Computed values

| Crystal | Case | Method | Remark | Result |
|---|---|---|---|---|
| the sublimation Mn2(CO)10(s) → Mn2(CO)10(g) | molecular crystal, space group C2/c, 2 formula units per primitive cell | r2SCAN+rVV10//rev-vdW-DF2 | the same calculation in rev-vdW-DF2 missed its lab check on differences between like compounds | static sublimation energy (no vibrations) 98.5 kJ/mol; sublimation enthalpy at 298 K 93.7 kJ/mol |
| sublimation 1/2 In2(OtBu)6(s) → InC12H27O3(g) | molecular crystal, space group P-1, 1 formula unit per primitive cell, an ordered model of a disordered crystal | r2SCAN-D4//rev-vdW-DF2 | the same calculation in rev-vdW-DF2 missed its lab check on differences between like compounds | static sublimation energy (no vibrations) 177.7 kJ/mol; sublimation enthalpy at 298 K 172.8 kJ/mol |
| solid Al(C9H15N2)(Me)2 (C9H15N2 has SMILES CC(C)(C)NCc1ccc[n-]1) | 4 formula units per primitive cell of the P21/c molecular crystal | r2SCAN-D4//rev-vdW-DF2 | the same calculation in rev-vdW-DF2 missed its lab check on differences between like compounds | static sublimation energy (no vibrations) 110.9 kJ/mol; sublimation enthalpy at 298 K (estimated as the static energy minus 2RT) 106.0 kJ/mol; D4 dispersion part of the static sublimation energy 56.3 kJ/mol |
| solid Mo(C11H11)(allyl)(CO)2 (C11H11 has SMILES Cc1ccc(C)[c-]2cccc12) | 4 formula units per primitive cell of the P21/c molecular crystal | PBE0-D4//rev-vdW-DF2 | the same calculation in rev-vdW-DF2 missed its lab check on differences between like compounds | static sublimation energy (no vibrations) 104.7 kJ/mol; sublimation enthalpy at 298 K (estimated as the static energy minus 2RT) 99.8 kJ/mol; D4 dispersion part of the static sublimation energy 108.9 kJ/mol |
| solid Ta(C2H6NO)2(NMe2)3 (C2H6NO has SMILES CN(C)[O-]) | 4 formula units per primitive cell of the P21/c molecular crystal | r2SCAN-D4//rev-vdW-DF2 | the same calculation in rev-vdW-DF2 missed its lab check on differences between like compounds | static sublimation energy (no vibrations) 96.0 kJ/mol; sublimation enthalpy at 298 K (estimated as the static energy minus 2RT) 91.0 kJ/mol; D4 dispersion part of the static sublimation energy 58.6 kJ/mol |
| sublimation Sb2Cl10(s) → Sb2Cl10(g) (SMILES [Cl][Sb-]1([Cl])([Cl])([Cl])[Cl+][Sb-]([Cl])([Cl])([Cl])([Cl])[Cl+]1) | 4 formula units per primitive cell of the P21/c molecular crystal | r2SCAN+rVV10//rev-vdW-DF2 | the same calculation in rev-vdW-DF2 missed its lab check on differences between like compounds | static sublimation energy (no vibrations) 116.9 kJ/mol; sublimation enthalpy at 298 K 111.9 kJ/mol |
| GeI4 in the solid state | molecular crystal, space group Pa-3, 8 formula units per primitive cell, hypothetical packing copied from the Si analogue | rev-vdW-DF2 | this method missed its lab check on differences between like compounds; this functional's sublimation energies depend on the pseudopotentials | static sublimation energy (no vibrations) 91.0 kJ/mol; sublimation enthalpy at 298 K 86.1 kJ/mol; energy to separate the crystal into unrelaxed molecules 91.6 kJ/mol; energy change of a free molecule on relaxing from its shape in the crystal -0.6 kJ/mol |
| solid Ag(C10H10F7O2)(PEt3) (C10H10F7O2 has SMILES CC(C)(C)C(=O)C=C([O-])C(F)(F)C(F)(F)C(F)(F)F) | molecular crystal, space group Pbcn, 8 formula units per primitive cell | r2SCAN+rVV10//rev-vdW-DF2 | the same calculation in rev-vdW-DF2 missed its lab check on differences between like compounds | static sublimation energy (no vibrations) 158.4 kJ/mol; sublimation enthalpy at 298 K 154.8 kJ/mol |
| the sublimation 1/3 Zn3(C6H12NO)3(Me)3(s) → ZnC7H15NO(g) (C6H12NO has SMILES CC([O-])=NC(C)(C)C) | molecular crystal, space group P-1, 2 formula units per primitive cell | rev-vdW-DF2 | this method missed its lab check on differences between like compounds; this functional's sublimation energies depend on the pseudopotentials | static sublimation energy (no vibrations) 113.1 kJ/mol; sublimation enthalpy at 298 K (estimated as the static energy minus 2RT) 108.1 kJ/mol |
| solid W(C9H14Si)(CO)3 (C9H14Si has SMILES C[Si](C)(C)c1ccccc1) | molecular crystal, space group P-1, Z = 2 in the primitive cell, hypothetical structure based on the Mo analogue | PBE0-D4//rev-vdW-DF2 | the same calculation in rev-vdW-DF2 missed its lab check on differences between like compounds | static sublimation energy (no vibrations) 115.2 kJ/mol; sublimation enthalpy at 298 K (estimated as the static energy minus 2RT) 110.2 kJ/mol; D4 dispersion part of the static sublimation energy 106.0 kJ/mol |
| solid Ba(C2H12B2N)2(dme) (C2H12B2N has SMILES [BH3-][N+]([BH3-])(C)C) | molecules joined by long bonds, space group P21/c, 4 formula units per primitive cell | r2SCAN+rVV10//rev-vdW-DF2 | the same calculation in rev-vdW-DF2 missed its lab check on differences between like compounds | static sublimation energy (no vibrations) 192.3 kJ/mol; sublimation enthalpy at 298 K (estimated as the static energy minus 2RT) 187.3 kJ/mol |
| solid Zr(C5H5)2(CH6B)2 (CH6B has SMILES [BH3-]C) | molecular crystal, space group Pna21, 4 formula units per primitive cell | r2SCAN+rVV10//rev-vdW-DF2 | the same calculation in rev-vdW-DF2 missed its lab check on differences between like compounds | static sublimation energy (no vibrations) 121.8 kJ/mol; sublimation enthalpy at 298 K (estimated as the static energy minus 2RT) 116.8 kJ/mol |
| solid Al(C14H22N5)(Me)2 (C14H22N5 has SMILES Cc1cc(C)n(CC[N-]CCn2nc(C)cc2C)n1) | molecular crystal, space group P21/c, 4 formula units per primitive cell | rev-vdW-DF2 | this method missed its lab check on differences between like compounds; this functional's sublimation energies depend on the pseudopotentials | static sublimation energy (no vibrations) 145.7 kJ/mol; sublimation enthalpy at 298 K (estimated as the static energy minus 2RT) 140.7 kJ/mol; energy to separate the crystal into unrelaxed molecules 166.5 kJ/mol; energy change of a free molecule on relaxing from its shape in the crystal -20.8 kJ/mol |
| solid Ti(C11H21Si2)(C5H4SiMe3)Cl2 (C11H21Si2 has SMILES C[Si](C)(C)c1cc[c-]([Si](C)(C)C)c1, C5H4SiMe3 has SMILES C[Si](C)(C)c1cc[cH-]c1) | 4 formula units per primitive cell of the P21/c molecular crystal | rev-vdW-DF2 | this method missed its lab check on differences between like compounds; this functional's sublimation energies depend on the pseudopotentials | static sublimation energy (no vibrations) 155.6 kJ/mol; sublimation enthalpy at 298 K (estimated as the static energy minus 2RT) 150.6 kJ/mol; energy to separate the crystal into unrelaxed molecules 166.6 kJ/mol; energy change of a free molecule on relaxing from its shape in the crystal -11.0 kJ/mol |
| solid SiCl4 | molecular crystal, space group P21/c, 4 formula units per primitive cell, hypothetical packing copied from the Ge analogue | r2SCAN+rVV10//rev-vdW-DF2 | the same calculation in rev-vdW-DF2 missed its lab check on differences between like compounds | static sublimation energy (no vibrations) 48.5 kJ/mol; sublimation enthalpy at 298 K 43.5 kJ/mol |
| solid Al(C2H6Te)Br3 (C2H6Te has SMILES C[Te]C) | molecular crystal, space group Pbcm, 4 formula units per primitive cell | rev-vdW-DF2 | this method missed its lab check on differences between like compounds; this functional's sublimation energies depend on the pseudopotentials | static sublimation energy (no vibrations) 110.2 kJ/mol; sublimation enthalpy at 298 K 105.1 kJ/mol; energy to separate the crystal into unrelaxed molecules 126.9 kJ/mol; energy change of a free molecule on relaxing from its shape in the crystal -16.7 kJ/mol |